Computed values

When TiWAs (P-62m) is calculated with PBEsol, the calculated band gap is 0.00 eV.